BaPbO₃ (barium lead oxide) in Imma, (010)-oriented surface
functional: r²SCAN
surface energy: 0.9 J/m²

Si(CN₂)₂ (silicon dicarbodiimide) in Pn3̄m, (110)-oriented surface
functional: r²SCAN+rVV10
surface energy: 1.0 J/m²

Co₂Rh (0001) in P3̄m1
functional: r²SCAN+rVV10
surface energy: 2.4 J/m²

Y₆Ni₂Ag (110) in Immm, no spin
functional: r²SCAN
surface energy: 1.0 J/m²

Sc₆Os₇Al₁₆ (311) in Fm3̄m
functional: r²SCAN
surface energy: 2.0 J/m²

LiMnC in Pbcm, (100) surface
functional: r²SCAN
surface energy: 0.9 J/m²

LaFe₄Al₈ (011̄) in P1
functional: r²SCAN
surface energy: 1.5 J/m²

TcRu₃ (0001) in P6̄m2
functional: r²SCAN
surface energy: 2.6 J/m²

MoC (molybdenum monocarbide) in I4₁md, (103)-oriented surface
functional: r²SCAN
surface energy: 3.5 J/m²

ilmenite-type manganese metagermanate (0001) in R3̄
functional: r²SCAN+U
surface energy: 0.8 J/m²

CsNi4As7 in R-3, (10-14) surface, no spin
functional: r²SCAN
remark: perhaps lowered by a distortion
surface energy: 0.0 J/m²

Sc₂Cr₃S₁₂ (001) in C2/m
functional: r²SCAN
surface energy: 0.1 J/m²

Ga2SnTe in R3m, (01-15) surface
functional: r²SCAN+rVV10
surface energy: 0.5 J/m²

TiMnOsAl (100) in F4̄3m
functional: r²SCAN+rVV10
surface energy: 2.5 J/m²

Cs3SiSe3 in C2/m, (010) surface
functional: r²SCAN
surface energy: 0.2 J/m²

MoAgAsS (101̄0) in P6₃mc
functional: r²SCAN
surface energy: 1.2 J/m²

Er₂Fe₆Co₆P₇ (123̄0) in P6̄
functional: r²SCAN
surface energy: 2.1 J/m²

Ac2O2Se in I4/mmm, (103) surface
functional: r²SCAN+rVV10
surface energy: 0.8 J/m²

LiSbN₂ (112̄3) in R3̄m
functional: r²SCAN
surface energy: 0.9 J/m²

Li₂RuNbO₆ (0001) in R3
functional: r²SCAN
surface energy: 1.2 J/m²

double perovskite Ca₂FeOsO₆ (001) in P2₁/c
functional: r²SCAN+U
remark: may be polar
surface energy: 1.4 J/m²

ThMn₂GaGe (001) in I4mm
functional: r²SCAN
surface energy: 1.8 J/m²

RbTiTe₂ (201̄) in C2/m
functional: r²SCAN
surface energy: 0.1 J/m²

Th2SbON in P3m1, (01-11) surface
functional: r²SCAN+rVV10
surface energy: 0.8 J/m²

La₂MoO₆ (011) in P2₁/c
functional: r²SCAN
surface energy: 0.7 J/m²

SrZrO₃ (strontium zirconium oxide) in Pnma, (100)-oriented surface
functional: r²SCAN
surface energy: 1.3 J/m²

HfMn₃Rh₄ (111) in Im3̄m
functional: r²SCAN
surface energy: 2.4 J/m²

Mg₂CdTe₃ (010) in Cc
functional: r²SCAN+rVV10
surface energy: 0.4 J/m²

SrO₂ (strontium dioxide) in C2, (001)-oriented surface
functional: r²SCAN
surface energy: 0.1 J/m²

Fe₆CoRhPt (112̄0) in P3̄m1
functional: r²SCAN
surface energy: 2.3 J/m²

BiTiOsO₆ (010) in Pna2₁
functional: r²SCAN
surface energy: 0.9 J/m²

ordered Mg₀.₁₂₅Hg₀.₈₇₅Te (100) in P4̄m2
functional: r²SCAN+rVV10
surface energy: 0.3 J/m²